| crystal | theory | remark | log₁₀ of the forward rate constant kf (s⁻¹) at 200 °C | log₁₀ of the forward rate constant kf (s⁻¹) at 300 °C | log₁₀ of the forward rate constant kf (s⁻¹) at 400 °C |
|---|---|---|---|---|---|
| *CH3CHCHC(CH3)O → *CH3CCHC(CH3)O + *H on the Al/Ni-terminated NiAl(110) facet | harmonic transition-state theory on RPBE//rev-vdW-DF2 | the reactant is unbound in this method, so this means little | 5.7 | 7.1 | 8.1 |